Simulation summary

tetragonal Mg3In4Al (I4/mmm) by r2SCAN meta-GGA -> atomic volume 22.3 Å^3/atom
tetragonal LaCu2GaSn (P4/nmm) by r2SCAN meta-GGA -> atomic volume 19.9 Å^3/atom
Ba2MgAu3Al4 (P-4m2) by r2SCAN meta-GGA -> atomic volume 23.4 Å^3/atom
tetragonal Gd2Sc2Ge2O (I4/mmm) by r2SCAN meta-GGA -> atomic volume 20.1 Å^3/atom
orthorhombic La3AgSn2 (Pnma) by r2SCAN meta-GGA -> atomic volume 31.5 Å^3/atom
tetragonal Zr2WNi (P4/mmm) by r2SCAN meta-GGA -> atomic volume 17.6 Å^3/atom
monoclinic BaPd3Ag9 (C2/m) by r2SCAN meta-GGA -> atomic volume 19.0 Å^3/atom
tetragonal Sr2CuO2F2 (I4/mmm) by r2SCAN+U -> atomic volume 14.2 Å^3/atom